DFT results

Task: estimate the r2SCAN result for EuBe2P2 (P-3m1, trigonal).
Answer: resistivity times mean free path along worst axis 145 ×10⁻¹⁶ Ω m² and spin polarisation of current 100 %

Task: estimate the r2SCAN result for Nb4InB2P (P-6m2, hexagonal).
Answer: resistivity times mean free path along worst axis 54.9 ×10⁻¹⁶ Ω m²

Q: What does r2SCAN give for Y2Au3Ga2 (C2/m, monoclinic)?
A: The resistivity times mean free path along worst axis is 44.3 ×10⁻¹⁶ Ω m².

Q: What does r2SCAN give for Zr6TiBi2 (P-62m, hexagonal)?
A: The resistivity times mean free path along worst axis is 74.7 ×10⁻¹⁶ Ω m².